First-principles data

| crystal | theory | remark | electronic dielectric constant ε_el | zero-frequency dielectric constant |
|---|---|---|---|---|
| amorphous Sb25Ge19Se56 | r²SCAN+rVV10 | a learned potential made the glass | 11.0 | 24.7 |
| Sn-In-Si-Ga-O glass (cation ratio Sn:In:Si:Ga = 56:20:15:9) | r²SCAN+rVV10 | a learned potential made the glass | 3.93 | 13.7 |
| amorphous Al50Ge50 oxide | r²SCAN+rVV10 | a learned potential made the glass | 2.93 | 8.01 |
| Hf16Si13.6Al10.4O30N30 glass | r²SCAN+rVV10 | a learned potential made the glass | 4.46 | 14.9 |
| Si-Al-Y-O glass (cation ratio Si:Al:Y = 68:21:11) | r²SCAN+rVV10 | a learned potential made the glass | 2.45 | 5.73 |
| amorphous Si53Mg31Sr16 oxide | r²SCAN+rVV10 | a learned potential made the glass | 2.54 | 7.22 |
| indium-tin-selenium glass (14 at.% In, 8 at.% Sn and 78 at.% Se) | r²SCAN+rVV10 | a learned potential made the glass | 8.44 | 14.0 |
| Si-P-Ca-O glass (cation ratio Si:P:Ca = 70:16:14) | r²SCAN+rVV10 | a learned potential made the glass; the cells have voids | 2.31 | 5.13 |
| Si12Sr11.1Al9.9Zr9.9O32N25.1 glass | r²SCAN+rVV10 | a learned potential made the glass | 3.92 | 12.7 |
| Hf24.3La15.5O36.7N23.5 glass | r²SCAN+rVV10 | a learned potential made the glass | 5.42 | 25.3 |
| amorphous Si88Zr12 oxynitride with 83% N | r²SCAN+rVV10 | a learned potential made the glass | 4.25 | 10.3 |
| Si33B5.5Ca3.8O16.7N40.9 glass | r²SCAN+rVV10 | a learned potential made the glass | 3.54 | 8.16 |